Calculated properties

- N on O's site near the interface of amorphous SiO2 on amorphous InGaZnO4, 0.8 Å into the amorphous InGaZnO4 from interface 1, at a site bonded to 1 Ga + 1 In + 1 Si: r²SCAN (remark: one site in one model; one charge is only metastable; the glass itself may hold the carrier; includes a wider rearrangement of the stack; not converged with the cell's size; an unsure charge correction; the same calculation in HSE06 missed its lab check) Fermi level above the amorphous InGaZnO4 VBM at which charge states +5 and +4 have equal formation energy 2.01 eV